DFT results

orthorhombic La2SnBi (space group Cmcm, orthorhombic); r²SCAN; formation energy from the elements -1.08 eV/atom
tetragonal CsVS2 (space group I4122, tetragonal); r2SCAN+rVV10; highest magnetic moment on any atom 1.69 μ_B; net magnetization 0.18 T; energy advantage of parallel spin alignment over the best alternative arrangement 5 meV per magnetic atom
hexagonal CoGa3O6 (space group P-6m2, hexagonal); r2SCAN+rVV10; ρ_calc 6.00 g cm⁻³; ΔE vs. competing phases 131 meV atom⁻¹; crystal binding energy relative to isolated atoms 4.94 eV/atom
hexagonal TiNb4Te2S6 (space group P63/mmc, hexagonal), double counting: fixed, kelvin: 600; PBEsol+DMFT at 600 K with a fixed double counting, paramagnetic; band gap of the paramagnetic state from DMFT 0.0 eV; m*/m_band (DMFT) 2.10; DMFT Sommerfeld coefficient per mole of formula units 22.7 mJ/(mol K²); largest long-time local moment (z component, paramagnetic DMFT) 0.77 μ_B; maximum instantaneous local moment along a single axis (DMFT) 1.70 μ_B